DFT results

Calculations on Zn_i in orthorhombic N2 O1 Si2 (Cmc2_1) with DD-RSH-CAM (remark: a lower state may be missing; a charge may not be stable; the carriers may be the host's own; the host's gap may be too wide; this method missed its lab check) yield a transition level below conduction band (-2/-4) of 0.27 eV.
Calculations on oxygen interstitial (O_i) in amorphous Ga-Zn oxide with Ga:Zn = 1:1 (at a site where it rests at charge 0 as a peroxide ion, with O bonded to Ga at 1.93 Å, Zn at 2.02 Å, and O bonded to Zn at 1.96 Å, Zn at 1.96 Å) with HSE06 (relaxed in HSE06) (remark: a learned potential made the glass; not checked against measurements, and a related check on crystals missed; the RPA puts such levels lower in energy; one site in one model; may include the glass's own relaxation) yield a transition level below conduction band (0/-2) of 1.43 eV.
Calculations on oxygen interstitial (O_i) in amorphous In-Zn oxide with In:Zn = 1:5 (at a site where it rests at charge 0 as a peroxide ion, with O bonded to In at 2.16 Å, In at 2.21 Å, and O bonded to Zn at 1.97 Å, Zn at 2.00 Å) with HISS (remark: a learned potential made the glass; not checked against measurements, and a related check on crystals missed; a single hole may be bound too weakly; one site in one model; includes a lasting rearrangement of the glass; a lower form of another sort isn't counted) yield a transition level below conduction band (0/-1) of 1.09 eV and a transition level above valence band (0/-1) of 1.77 eV.
Calculations on interstitial H in amorphous In-Sn oxide (In:Sn = 9:1) (mean over samples) with HSE06 (remark: a learned potential made the glass; not checked against measurements; the RPA puts such levels lower in energy) yield a transition level below conduction band (+1/-1, between each charge's most stable site, counting only the hydride at -1) of -1.48 eV.
Calculations on Gd_La in hexagonal La2O3 with HSE06 (remark: r2SCAN misplaces the host's 4f levels; the host's gap may be too narrow; the carriers may be the host's own) yield a transition level below conduction band (0/-1) of 0.27 eV.
With HSE06, we obtain for W on Li's site in ferroelectric LiNbO3 (R3c) (remark: spin-orbit coupling matters here, and is left out; less sure for a partly filled d or f shell; a charge may not be stable; the host's gap is unsure) a transition level below conduction band (+1/0) of 0.93 eV and a transition level below conduction band (0/-1) of 0.92 eV.
Calculations on interstitial H in amorphous In-Sn oxide (In:Sn = 5:1) (155-atom sample no. 4) with HSE06 (relaxed in HSE06) (remark: a learned potential made the glass; not checked against measurements; the RPA puts such levels lower in energy) yield a transition level below conduction band (+1/-1, between each charge's most stable site, counting only the hydride at -1) of -1.28 eV and a transition level below conduction band (+1/-1, between each charge's most stable site) of -0.84 eV.
Calculations on a substitutional fluorine impurity (F_O) in amorphous In-Ga-Zn-O of composition In:Ga:Zn = 1:4:1 (at an O site originally bonded to Ga at 1.87 Å, Ga at 2.10 Å, In at 2.18 Å) with HISS (remark: a learned potential made the glass; not checked against measurements; one site in one model; one of its charges may have a lower form) yield a transition level below conduction band (+1/-1) of -0.84 eV.